Calculated properties

At the LAK on r2SCAN geometries level, an O atom (bonded to 3 Ga; 3.44 Å from the defect) at interstitial H (charge -1; as a hydroxyl; nearest metals Ga at 2.4 Å, Ga at 2.6 Å, Ga at 2.6 Å, Ga at 2.8 Å and Zn at 2.8 Å) in amorphous Ga-Zn oxide (Ga:Zn = 5:1) (remark: such values missed their lab check; a learned potential made the glass; it may ionize in a larger cell; metals trap two of the electrons, and in HSE06 such forms are almost never as stable as charge +1; includes a lasting rearrangement of the glass) shows a ¹⁷O quadrupolar coupling constant C_Q of 5.57 MHz.

According to r2SCAN+rVV10, parallel-aligned bilayer H-MoTe2 during the sliding transition from AbA-BcB to AbA-CaC (sites lettered from the bottom, anions in capitals) (remark: not checked against measurements) has a change in the electrostatic potential jump, upper minus lower vacuum of 103.3 mV, a switchable P_2D (half the absolute change in vertical dipole per area) of 0.457 pC/m, a layer-layer binding energy of 21.04 meV Å⁻², an energy barrier for interlayer sliding of 18.40 meV per unit cell, an areal sliding energy barrier of 1.699 meV Å⁻² and an interlayer shear strength of 421 MPa.

At the r2SCAN level, an O atom (bonded to 1 In, 1 Ga and 1 Zn; 3.25 Å from the defect) at an O vacancy holding two H (charge 0; as two H on metals; the missing O was bonded to 3 In; nearest metals In at 2.0 Å, In at 2.4 Å, In at 2.5 Å, In at 2.6 Å and In at 3.1 Å) in amorphous 5:1:6 indium-gallium-zinc oxide (remark: such values missed their lab check; a learned potential made the glass; includes a lasting rearrangement of the glass) shows a ¹⁷O quadrupolar coupling constant C_Q of 3.12 MHz and a quadrupolar asymmetry parameter η_Q of 0.58.

At the rev-vdW-DF2 level, SiBr3I adsorbed on Si-terminated t-WSi2(112) (remark: this method missed its lab check on binding energies; an adsorbate has partly split) shows a harmonic-oscillator adsorption free energy at 10 Pa, 200 °C of 0.14 eV, a harmonic-oscillator adsorption free energy at 10 Pa, 300 °C of 0.39 eV and a harmonic-oscillator adsorption free energy at 10 Pa, 400 °C of 0.63 eV.

At the r2SCAN+rVV10 level, wurtzite Al0.67Sc0.33N with 8.33% of the anions replaced by P (stress-free, one quasi-random Al32Sc16P4N44 cell) shows an open-circuit longitudinal sound velocity along the c axis of 8.99 km/s.

According to BEEF-vdW on rescaled rev-vdW-DF2 geometries, Ti in place of one Ni atom in the top plane of the ferromagnetic Ni(111) surface (remark: the same calculation in rev-vdW-DF2 missed its lab check on pure metals) has a formation energy of substitutional Ti on the Ni site, referenced to solid Ti and ferromagnetic solid Ni of -1.26 eV and a segregation energy relative to the equivalent site 4.0 Å below the surface (negative if this site is favored) of 0.18 eV.

At the HSE06 level, Ce-doped tetragonal Hf0.25Zr0.75O2 (P42/nmc) with 3.12% of the cation sites substituted (stress-free, one quasi-random Zr24Hf7CeO64 cell) (remark: not checked against measurements) shows an average high-frequency dielectric constant ε_∞ of 4.71.

According to r2SCAN, a gallium-on-tantalum substitution (GaTa) in ferroelectric lithium metatantalate has a gallium Bader net charge at a total defect charge of +4 of 1.97 e, a gallium Bader net charge at a total defect charge of +3 of 1.97 e and a gallium Bader net charge at a total defect charge of -2 of 2.05 e.

At the ωB97M-V//ωB97X-D3(BJ) level, Ti(O)H⁺ → H⁺ + TiO in the gas phase (remark: not checked against measurements) shows an E_diss at 0 K of 8.36 eV.

According to PBEsol on r2SCAN geometries, the 3-layer microtwin on (111) in AlAs (aluminium arsenide) (F-43m, #216) (both faces together) has a change in electron potential energy across the fault in the direction of the cation face of 0.048 eV.

According to r2SCAN+rVV10, the etch step *OH + *OH → *O + H2O(g) (H2O forming from OH and a neighbouring OH; once the site has reacted with 2 HCl) on bare MgO(100) (1.41 nm² cell) (remark: not checked against measurements; the initial surface may have a lower form) has an energy change on reaction to the separated products of 1.77 eV and a reaction energy (to the adsorbed products, before desorption) of 1.83 eV.

According to r2SCAN + Landauer transport, Sc solute at the Cu Σ5(210)[001] STGB (fcc) (substituting for Cu, 7.0 solute atoms per nm²) (remark: this method missed its lab check on pure metals' clean boundaries; the solute changed the boundary's structure; may not be converged) has a solute-induced increase in specific grain boundary resistance of 0.369 fΩ m², a specific resistance of 0.510 fΩ m², a mean electron reflectance of 37.1 % and a G/A (Landauer) of 0.7283 ×10¹⁵ S/m².

According to HSE06 (partly with r2SCAN force constants) + Boltzmann transport (3- and 4-phonon and isotope scattering), zinc-blende BP (F-43m) (300 K, relaxation-time approximation) has a phonon MFP Λ at κ_cum/κ_L = 10% of 87 nm, a phonon MFP Λ at κ_cum/κ_L = 50% of 600 nm and a phonon MFP Λ at κ_cum/κ_L = 90% of 6900 nm.

According to HSE06, Mg on Si's site in diamond cubic Si (Fd-3m) (charge +1, spin 3/2, about Td symmetry, nucleus: Si with 4 Si at 2.33 to 2.36 Å, 3.9 Å from the atom with the most spin, mean of 12 alike) (remark: the isotropic part lacks core polarization) has a ²⁹Si a_iso of 1.51 MHz and an A_dip(²⁹Si) (A∥ = A_iso + 2A_dip) of -1.18 MHz.

According to r2SCAN on r2SCAN+rVV10 geometries, a free-standing (001) film of 6 cation layers cut from monoclinic (P21/c) HfO2 (2×1 cell, bare, doped with 2 Gd for Hf and 1 O vacancy per 53 Å² cell, dopants in the outermost cation layer) (remark: not checked against measurements; includes a lasting rearrangement of the host) has a dopant solution energy (bixbyite Gd2O3 consumed, monoclinic HfO2 formed) of -0.283 eV per Gd and a vacuum-level offset of the doped film minus that of the undoped film (dopant-side face relative to the opposite face) of -1.22 eV.

At the HISS level, an O vacancy in amorphous InGaZnO4 (cooled at 270 K/ps) (remark: a learned potential made the glass; leaves out levels buried in the valence band; some of its traps are shallow in r2SCAN, and may ionise in a larger cell) shows a σ_sites of the occupied KS defect level, charge 0 of 0.49 eV.

According to rev-vdW-DF2, CH3C adsorbed on Al-terminated θ-CuAl2(001) (1.46 nm² cell) (remark: not checked against measurements; the surface itself rearranges) has an average formation energy per adsorbed species at 5.5 per square nanometre, relative to CH4 and H2 in the gas phase of 1.40 eV, an average formation energy per adsorbed species at 6.8 per square nanometre, relative to CH4 and H2 in the gas phase of 1.68 eV, an average formation energy per adsorbed species at 8.2 per square nanometre, relative to CH4 and H2 in the gas phase of 1.84 eV, an average formation energy per adsorbed species at 8.9 per square nanometre, relative to CH4 and H2 in the gas phase of 2.04 eV, an average formation energy per adsorbed species at 9.6 per square nanometre, relative to CH4 and H2 in the gas phase of 2.21 eV and an average formation energy per adsorbed species at 10.9 per square nanometre, relative to CH4 and H2 in the gas phase of 2.48 eV.

According to PBE0-D3(BJ)//ωB97X-D3(BJ), the SiH3CH2CH2SiH2 + H channel of gas-phase (CH2SiH3)2 dissociation (parent molecule: 1,4-disilabutane) (remark: not checked against measurements) has a dissociation energy at 0 K of 3.72 eV.

At the HSE06 level, Pd5CdAs (P4/mmm, #123) (r2SCAN structure) shows a Sharvin conductance per unit area through the (001) plane of 0.496 ×10¹⁵ S/m², a Sharvin conductance per unit area through the (100) plane of 0.417 ×10¹⁵ S/m², a Sharvin conductance per unit area through the (110) plane of 0.459 ×10¹⁵ S/m², a Sharvin conductance per unit area through the (101) plane of 0.468 ×10¹⁵ S/m² and a Sharvin conductance per unit area through the (111) plane of 0.476 ×10¹⁵ S/m².

According to HSE06 + transition-state theory with r2SCAN prefactors, an interstitial H2 molecule in 2:2:1 amorphous In-Ga-Zn oxide (ratio In:Ga:Zn) (mean over sites beside voids) (remark: a learned potential made the glass; not checked against measurements) has a log10 of the lowest-barrier hop rate per second for H2 migration, charge 0, at 100 °C of 2.6, a log10 of the lowest-barrier hop rate per second for H2 migration, charge 0, at 250 °C of 5.5 and a log10 of the lowest-barrier hop rate per second for H2 migration, charge 0, at 400 °C of 7.0.

At the r2SCAN level, an O atom (neighbours Ga at 1.83 Å (which has 3 O), In at 2.14 Å (5 O), In at 2.21 Å (6 O); 2.89 Å from the defect) at an O vacancy (charge +1; the missing O was bonded to 3 Ga; nearest metals Ga at 1.9 Å, Ga at 2.1 Å, Ga at 2.3 Å, Ga at 3.3 Å and In at 3.4 Å) in amorphous In-Ga oxide (In:Ga = 1:1) (remark: not checked against measurements; a learned potential made the glass; the structure isn't a minimum in HSE06; it may ionize in a larger cell; this form is never the stable one in HSE06) shows an oxygen-17 isotropic hyperfine coupling (HFC) of -49.1 MHz, a smallest-magnitude principal component of the oxygen-17 hyperfine interaction of -40.7 MHz, a principal ¹⁷O hyperfine coupling constant of intermediate magnitude of -41.3 MHz and an oxygen-17 principal hyperfine parameter A of largest magnitude of -65.4 MHz.

According to r2SCAN with HSE06 band edges, an iridium-on-yttrium substitution (IrY) in cubic yttrium sesquioxide (Ia-3, #206) (on the 8a site with 6 O neighbours at a mean 2.28 Å) (remark: such peaks were too low in GaN) has an emission peak energy for radiative electron capture in charge state +1 of 2.21 eV.

At the TASK on r2SCAN+rVV10 geometries level, 2H-WSe2 (P63/mmc) substitutionally doped with arsenic to 3.2×10²⁰ cm⁻³ (1% of the selenium sites) (bulk layered crystal, periodic array of neutral dopants, at the undoped r2SCAN+rVV10 lattice, no spin-orbit coupling) (remark: not checked against measurements) shows a dopant-induced VB edge shift (host-core reference) of 0.049 eV, a fraction of spectral weight preserved at the valence band edge of 96 %, a VBM weight on As of 1.6 %, a conduction-band shift ΔE_c relative to the undoped crystal, aligned at the host cores of 0.014 eV, a spectral weight retained by the conduction band edge of 99 % and a fraction of the conduction band edge state on arsenic of 0.1 %.

At the ωB97M-V//ωB97X-D3(BJ) level, CF3I⁺ → I⁺ + CF3 in the gas phase (remark: not checked against measurements) shows an E_diss at 0 K of 2.45 eV.